When Ca$_3$MgZn$_4$ in P4/mmm is calculated with r2SCAN meta-GGA, the formation energy is -0.18 eV per atom.

When Ba$_6$N$_3$Br$_2$Cl in P$\bar{3}$m1 is calculated with r²SCAN+rVV10, the distance to the next valence band is 0.01 eV.